DFT results

Co$_{2}$B (cobalt boride) (I4/mcm, tetragonal) (+0.8% (001) biaxial strain) was studied in GGA-PBEsol, where its calculated bandgap energy equals 0.00 eV. When unstrained Co2B (I4/mcm) is measured, the band gap is 0 eV (a metal, no gap). Within MS-PBEl, BaRh$_{2}$GaAs (barium rhodium gallium arsenide) (I4mm, tetragonal) ((100) in-plane biaxial strain of +1%, no out-of-plane cell relaxation) is found to have an average DOS within approximately ±0.2 eV of the Fermi level of 0.263 states/eV per atom. Within optB88-vdW, ilmenite CdSnO$_{3}$ (R$\bar{3}$, rhombohedral) (-1.2% (10$\bar{1}$0) biaxial strain) is found to have a calculated bandgap energy of 1.25 eV. In the lab, unstrained CdSnO3 (ilmenite, R-3) shows a band gap of 3.07 eV. Within r²SCAN, K$_{4}$Pb$_{2}$S$_{2}$TeSe (Pm, monoclinic) is found to have a reciprocal of the direction-averaged inverse hole effective mass of 0.794 mₑ, a frequency of the highest optical mode at Γ in the computed cell of 289.4 1/cm and a mixing energy relative to K$_{2}$PbSSe and K$_{2}$PbSTe in the P21/m structure of 2.169 meV per atom. Within WC, AgSO$_{4}$ (P$\bar{1}$, triclinic) (-3% (010) biaxial strain) is found to have a calculated bandgap energy of 0.00 eV. the Ti-In compound Ti$_{2}$In (Cmcm, orthorhombic) (-0.75% (001) biaxial strain) was studied in HSEsol, where its calculated bandgap energy equals 0.00 eV. BiP$_{3}$O$_{4}$F$_{4}$ (P1, triclinic) was studied in DD-PBE0+SOC, where its calculated bandgap energy equals 4.88 eV. Within EAM (force field), the Co-Pd-Cu compound CoPdCu (Imm2, orthorhombic) is found to have a G$_{Hill}$ of 46.38 GPa, a modulus of elasticity (Hill average) of 126.0 GPa, a ν$_{VRH}$ of 0.358, an isotropic aggregate V$_{P}$ of 4.595 km s⁻¹, a transverse elastic wave velocity in the polycrystal of 2.160 km s⁻¹ and a θ$_{D}$ from the mean sound velocity of 309.9 K.